First-principles data

At the DFT (LDA) level, Zr₂Ir (space group No. 140) shows a density of states within about 0.2 eV of the Fermi level of 1.182 states/eV per atom.

According to DFT-PBEsol, a (100)-oriented film of K₂Au₃ (around 7 Å in thickness) (remark: doubtful) has a density of states within about 0.2 eV of the Fermi level of 0.358 states/eV per atom.

According to DFT (LDA), the (100) surface of PrFe2GaSb (space group I4mm) (4.1 Å film) (remark: doubtful) has a density of states within about 0.2 eV of the Fermi level of 1.325 states/eV per atom.

At the DFT-PBE level, the (010) surface plane of ZrP₂ (space group No. 62) (3.5 Å thick film) shows a density of states within about 0.2 eV of the Fermi level of 0.388 states/eV per atom.